{"compound": "barium zirconium titanium oxide Ba3ZrTi2O9", "space_group": "Pmm2", "system": "at a pressure of 3 GPa", "method": "HSE06", "computed direct band gap [eV]": 3.963}
{"compound": "C6Cl4O6Ru2", "space_group": "C2/m", "system": "at 2 GPa", "method": "rVV10", "computed direct band gap [eV]": 2.423}